We ran transition-state theory on r2SCAN+rVV10 on one HCl molecule in a-GeSe₂ (at the bottleneck in one periodic cell, closest contact 2.04 Å between H of the gas and Se of the glass, opening centred 2.19 Å from the nearest atom of the undisturbed structure) (remark: not checked against measurements; a learned potential made the glass; may hold only below about 10^4 Pa; uncertain by an order of magnitude or more; a real film may be far more permeable) and found that its log₁₀ gas permeability in mol·m/(m²·s·Pa), that cell, dilute limit, 25 °C is -21.1.
When the reaction Cu(hfac)(vtms)(g) + 1/2 HCOOH(g) → Cu(s) + Hhfac(g) + vtms(g) + 1/2 CO2(g) (Hhfac: hexafluoroacetylacetone (enol), hfac: hexafluoroacetylacetonate, vtms: vinyltrimethylsilane, SiC5H12) is calculated with optB88-vdW//rev-vdW-DF2 (remark: this method missed its lab check, putting depositions too far uphill), the reaction energy (electronic) is 0.06 eV, the reaction Gibbs energy at 200 °C with all gaseous species at partial pressures of 1 bar is -0.81 eV, the reaction Gibbs energy at 300 °C with all gaseous species at partial pressures of 1 bar is -0.98 eV and the reaction Gibbs energy at 400 °C with all gaseous species at partial pressures of 1 bar is -1.15 eV.
When MgZnO₂ (Pmc21) with 6.25% of the Mg sites occupied by Hf (1.3×10²¹ cm⁻³) (ordered-alloy model without spin-orbit coupling, periodic arrangement of neutral dopant atoms, undoped bulk r2SCAN cell dimensions) is calculated with r²SCAN (remark: not checked against measurements), the Fermi energy measured from the bottom of the conduction band in the dopant-free host with as many added electrons and a uniform neutralizing background is 1.576 eV.
When Cu in the Σ5 (001) twist grain boundary of FCC Al (A = 0.80 nm² per solute) is calculated with r²SCAN (remark: this method missed its lab check), the segregation energy at the most stable site, relative to a substitutional site in bulk Al (negative = favorable segregation) is -0.28 eV.
When an O atom (bonded to 3 In and 1 Ga; 3.30 Å from the defect) at an O vacancy (charge 0; the missing O was bonded to 2 In and 1 Zn; nearest metals In at 2.0 Å, Zn at 2.3 Å, In at 2.6 Å, Zn at 2.6 Å and In at 3.0 Å) in a-InGaZnO (In:Ga:Zn = 2:1:3) is calculated with LAK on r2SCAN geometries (remark: such values missed their lab check; a learned potential made the glass; it may ionize in a larger cell), the nuclear quadrupole coupling constant C_Q of ¹⁷O is -2.85 MHz.
We ran PBEsol ΔSCF on r2SCAN+rVV10 geometries on an S atom (bonded to 2 H, and to Ta of the surface) of intact adsorbed H2S on TaN(100) (cubic, clean, distorted) (adsorption density 0.65 nm⁻²) (remark: its lab check passed, but had no case like this; the thin slab distorts; the surface is metastable, as it has a lower form; the slab is probably too thin, so it may be 0.4 eV off; at best metastable, as a reacted form is lower) and found that its binding energy of the S 2p3/2 photoemission line (zero at the Fermi level, calibrated using one measured line) is 164.41 eV.
We ran transition-state theory on HSE06-D3(BJ)//r2SCAN+rVV10 on the ligand transfer F* + Ga(NMe2)3 → NMe2* + GaF(NMe2)2, which hands NMe2 to a top Si atom (originally bonded to 3 N and 1 F) on β-Si3N4(0001) with 6.0 F and 6.0 NH per nm² (1.50 nm² cell) (remark: r2SCAN+rVV10 missed its lab check on barriers) and found that its log10 of the rate coefficient in s⁻¹ for crossing the activation barrier from the adsorbed state, 150 °C is -3.4, its log10 of the rate coefficient in s⁻¹ for crossing the activation barrier from the adsorbed state, 250 °C is -0.7 and its log10 of the rate coefficient in s⁻¹ for crossing the activation barrier from the adsorbed state, 350 °C is 1.2.
When the Si(GeH₃)₂(OH)-GeH₃ + OH⁻ + N(CH₃)₄⁺ reaction (aqueous, Si-Ge cleavage, SiGe cluster model) (associative reaction path, 1 M etchant as a preformed complex, 3 added explicit waters) is calculated with LC-ωPBE-D3(BJ)/SMD//B3LYP-D4 (remark: this method missed its lab check; in ωB97M-V/SMD it lies below a neighboring minimum, so is no barrier from that side; the vibrations don't confirm a saddle), the G_rel(TS2) at 25 °C (Si–Ge bond rupture, isolated reactants = 0) is 12.3 kJ/mol.
When the gas-phase abstraction Co(tmeda)Cl2 + O → Co(CH3N(CH2)CH2CH2N(CH3)CH3)Cl2 + OH (tmeda: tetramethylethylenediamine) is calculated with transition-state theory with Eckart tunneling on PW6B95-D3(BJ)//ωB97X-D3(BJ) (remark: not checked against measurements; a far lower saddle may exist; overstated, as the saddle lies below the reactants; the pair may be trapped as a complex), the log₁₀ of the high-pressure limiting rate coefficient in cm³ molecule⁻¹ s⁻¹ for the quartet channel at 100 °C is -9.2, the log₁₀ of the high-pressure limiting rate coefficient in cm³ molecule⁻¹ s⁻¹ for the quartet channel at 200 °C is -9.2, the log₁₀ of the high-pressure limiting rate coefficient in cm³ molecule⁻¹ s⁻¹ for the quartet channel at 300 °C is -9.2 and the log₁₀ of the high-pressure limiting rate coefficient in cm³ molecule⁻¹ s⁻¹ for the quartet channel at 400 °C is -9.2.
We ran GGA-PBEsol on the band of the O-H stretch of weakly hydrogen-bonded OH bonded to Si (the higher in wavenumber of 2 such; one mode per cell) at the reacting site before the step O-SiMe3* + Sn(NMe2)4 → O-Sn(NMe2)3* + SiMe3(NMe2) (earlier: SiMe3(NMe2) binds at O-H and loses NMe2 as HNMe2) on α-cristobalite SiO2(101) with 4.9 single silanols per nm² (1.6 nm² cell) (remark: such values missed their lab check in r2SCAN+rVV10) and found that its harmonic vibrational frequency is 3602 1/cm.
When the reaction PH2C(CH3)3(g) → PHC(CH3)3* + H* (dissociative adsorption; PHC(CH3)3 goes to the Si rest atom and H to the Si adatom) at an adatom and the nearest rest atom (bare Si and bare Si) on bare Si(111)-(2×2) surface with adatoms (surface cell area 1.54 nm²) is calculated with r2SCAN+rVV10 (remark: not checked against measurements), the reaction energy from separated reactants to product is -2.09 eV.
When an ordered monolayer of the phosphonic acid C18H39O3P (R-PO(OH)2 → RPO3H* + ½ H2, R = octadecyl) on bare Co(0001) is calculated with r2SCAN+rVV10 on rev-vdW-DF2 geometries (remark: this kind of calculation missed its lab check), the packing density with the lowest energy per molecule among 3.17, 3.81 and 4.76 is 3.81 molecules/nm².
When the Mn atom occupying one Sc site at a Σ11 (113)/[11̄0] symmetric tilt grain boundary in Cu3Au-type Al₃Sc (solute on the Sc site 2.6 Å away from the interface plane, boundary area of 1.11 nm² per solute atom) is calculated with r²SCAN (remark: not checked against measurements), the energy of the segregated solute minus that of the solute on a substitutional site in bulk Al₃Sc is -0.03 eV.
When HfO₂:(Al,V) in the polar Pca2₁ phase, on 9.38% and 9.38% of cation sites respectively (σ = 0, Hf₂₆Al₃V₃O₆₄ SQS (one configuration), monodomain, direction 1 = longest axis, direction 3 = +P defined from the fluorite structure) is calculated with DFT-LDA (remark: not checked against measurements), the elastic tensor component C11 is 324 GPa, the elastic tensor component C22 is 368 GPa, the elastic tensor component C33 is 371 GPa, the elastic tensor component C23 is 130 GPa, the elastic tensor component C13 is 104 GPa and the elastic tensor component C12 is 138 GPa.
When a surface Al atom (bonded to 3 O, and to F of the adsorbate; 0.3 Å above the adsorbate-free surface's top heavy atom; one of 3 alike) beside intact adsorbed TiF4 on bare α-Al2O3(0001) (coverage 0.73 per nm²) is calculated with r2SCAN on r2SCAN+rVV10 geometries (remark: partly dissociated, with a bond stretched by over 18%), the atoms-in-molecules (AIM) charge on Al in the ground state is 2.48 e and the Bader charge on Al in the core-hole state, including the charge of the hole is 2.98 e.
We ran binary-encounter-Bethe (BEB) theory on Hartree-Fock orbitals with an ωB97M-V threshold on gaseous Mg(NEtMe)2 (name: bis(ethylmethylamido)magnesium) (remark: not checked against measurements) and found that its position of the maximum in the electron ionisation cross-section is 73 eV.